Computed values

Within DFT-r2SCAN, ScNi4Au in No. 216 is found to have a density of 10.24 g/cm^3, a decomposition energy (negative if stable) of -16 meV atom⁻¹, a cohesive energy E_c of 4.70 eV/atom and a density of states at the Fermi energy of 0.84 per eV per atom.

gurimite (barium orthovanadate) was studied in r2SCAN+rVV10, where its density equals 5.25 g/cm^3, its decomposition energy (negative if stable) equals -151 meV atom⁻¹ and its cohesive energy E_c equals 6.22 eV/atom. Measurements on Ba3V2O8 (R-3m) find a density of 5.14 g/cm³.

Within DFT-r2SCAN, Pr3Pd2Ge3 in No. 63 is found to have a density of 7.61 g/cm^3, a decomposition energy (negative if stable) of 7 meV atom⁻¹ and a density of states at the Fermi energy of 0.32 per eV per atom.

Within r2SCAN+U, yttrium chromite (YCrO3) in No. 62 is found to have a density of 5.73 g/cm^3 and a decomposition energy (negative if stable) of -59 meV atom⁻¹. Measurements on YCrO3 (Pnma) find a density of 5780 kg/m³.